Simulation summary

## the aqueous cleavage of the Si-N bond of SiF2-NH in the ring SiF2NH(SiH2NH)2 (a cluster model of silicon nitride) by acid hydrolysis with H3O⁺, 3 further explicit waters, etchant at 1 mol/L, associative path
ωB97M-V/SMD//B3LYP-D4 results
remark: this method missed its lab check
electronic energy of the sixth transition state relative to the separated reactants (2 H transfers): -92.0 kJ/mol
electronic energy of the seventh intermediate relative to the separated reactants (adduct): -93.2 kJ/mol
electronic energy of the seventh transition state relative to the separated reactants (Si-N breaks): -67.7 kJ/mol
product complex (PC) electronic energy relative to infinitely separated reactants: -144.9 kJ mol⁻¹